Simulation summary

HfO8SnTi2 [Imm2, orthorhombic]
functional: PBE
direction-averaged hole mass m_h (harmonic mean): 2.133 mₑ
energy relative to the composition-weighted average of HfTi3O8 and HfSn3O8 in their Immm forms: 16.93 meV atom⁻¹

otavite (CdCO3) [R-3c]
functional: PBE+D3(BJ)
direction-averaged hole mass m_h (harmonic mean): 1.648 mₑ

GaBP2 [P-4m2]
functional: PBE
direction-averaged hole mass m_h (harmonic mean): 0.245 mₑ

Al2As5In3 [Imm2, orthorhombic]
functional: PBEsol
direction-averaged hole mass m_h (harmonic mean): 0.333 mₑ

Al6As4SbP [C222]
functional: PBEsol
direction-averaged hole mass m_h (harmonic mean): 0.247 mₑ
Hill-averaged shear modulus G_H: 38.07 GPa
VRH-averaged elastic modulus E: 96.81 GPa
largest normal-mode wavenumber at the simulation cell's Brillouin-zone center: 411.8 cm^-1
energy relative to the composition-weighted average of Al3As2Sb and Al3As2P in their I-4m2 forms: 3.361 meV atom⁻¹
ν_H: 0.271

GeMg2N4Si [Pc, monoclinic]
functional: LDA
direction-averaged hole mass m_h (harmonic mean): 1.581 mₑ

GaAlB2N4 [Cm]
functional: PBE
direction-averaged hole mass m_h (harmonic mean): 0.689 mₑ

Ge5N8Si [R-3m, rhombohedral]
functional: PBE
direction-averaged hole mass m_h (harmonic mean): 0.776 mₑ

Na2O4S-III
functional: PBE
direction-averaged hole mass m_h (harmonic mean): 3.457 mₑ

W2MoTe4Se2, sheet
functional: r2SCAN
direction-averaged hole mass m_h (harmonic mean): 0.470 mₑ

Al2AsP [R3m, rhombohedral]
functional: PBE+D3(BJ)
direction-averaged hole mass m_h (harmonic mean): 0.284 mₑ
Hill-averaged shear modulus G_H: 44.91 GPa
VRH-averaged elastic modulus E: 113.4 GPa
C11: 148.4 GPa
C12: 49.90 GPa

Na2Cd3Se2S2 [Cmm2]
functional: LDA
direction-averaged hole mass m_h (harmonic mean): 0.338 mₑ

O7Sc2SiTi [Cm, monoclinic]
functional: RPBE
remark: doubtful
direction-averaged hole mass m_h (harmonic mean): 4.835 mₑ

Cd2Zn3S3Se2 [R3m]
functional: LDA
direction-averaged hole mass m_h (harmonic mean): 0.258 mₑ

AlCd3GaO8Sn [Cm, monoclinic]
functional: revTPSS
remark: doubtful
direction-averaged hole mass m_h (harmonic mean): 2.437 mₑ

AlLa2O6Sc [R-3, rhombohedral]
functional: PBE
remark: doubtful
direction-averaged hole mass m_h (harmonic mean): 1.023 mₑ

Ga2Al5PAs6 [Cm]
functional: PBEsol
direction-averaged hole mass m_h (harmonic mean): 0.221 mₑ

Cd6Zn4S6Te3Se [P1]
functional: PBE
direction-averaged hole mass m_h (harmonic mean): 0.257 mₑ

AlB2N3 [I-4m2, tetragonal]
functional: r²SCAN+rVV10
direction-averaged hole mass m_h (harmonic mean): 0.754 mₑ

CdMgS3SeZn2 [Cm, monoclinic]
functional: WC
direction-averaged hole mass m_h (harmonic mean): 0.406 mₑ
energy relative to the composition-weighted average of CdZn3S3Se and CdMg3S3Se in their R3m forms: 0.729 meV atom⁻¹

Cl4Li10NP [Pm, monoclinic]
functional: PBE
remark: doubtful
direction-averaged hole mass m_h (harmonic mean): 0.812 mₑ

Sn3SiO8 [P2]
functional: r2SCAN
remark: doubtful
direction-averaged hole mass m_h (harmonic mean): 2.263 mₑ

AlGaN8Sc4Y2 [P1, triclinic]
functional: LDA
direction-averaged hole mass m_h (harmonic mean): 0.505 mₑ

HfS8Sn2Zr [Pm, monoclinic]
functional: LDA
direction-averaged hole mass m_h (harmonic mean): 0.695 mₑ